DFT results

crystal  space group  case  functional  remark  result
YRhIr  Imma  (101) surface, ending in Y over Rh2Ir  r²SCAN  -  WF 2.2 eV
Ge7Si25  P1  Sn on Ge's site, site 1a at 1.0 0.99 0.25, in the growth that favours it most  r2SCAN with HSE06 band edges  -  energy of formation for net charge 0 with the electron chemical potential at the VBM 0.53 eV
beta-SrCN2  R-3m  interstitial Li  r2SCAN with HSE06 band edges  further charges may be stable  no. of unpaired e⁻ (charge +1) 0.00; no. of unpaired e⁻ (charge 0) 1
Mg3WO6  R-3  (11-20) surface, ending in O over 2 Mg, from the bulk band edges  r²SCAN  -  E_vac − E_CBM 2.8 eV
cubic Sc2O3  Ia-3  Al on Sc's site next to a vacancy of O  HSE06  at or just beyond a band edge in HSE06  (−/2−) double acceptor level above the valence band 5.71 eV; (−/2−) double acceptor level below the conduction band -0.01 eV
indium gallium zinc oxide  Cmcm, no. 63  V(Zn)  DD-RSH-CAM  -  (−/2−) double acceptor level above the valence band 2.85 eV; (−/2−) double acceptor level below the conduction band 1.22 eV
SrRuO3  P21/m  (001) surface, ending in O over RuO  r²SCAN  -  surface energy 1.2 J m-2
α-Al2O3  R-3c  F on O's site next to F on O's site  PBE0  -  complex binding energy (positive = bound) for F(O)^+ + F(O)^+ ⇌ (F(O)-F(O))^2+ -0.40 eV; complex binding energy (positive = bound) for F(O)^- + F(O)^+ ⇌ (F(O)-F(O))^0 1.43 eV; complex binding energy (positive = bound) for F(O)^- + F(O)^- ⇌ (F(O)-F(O))^2- 1.00 eV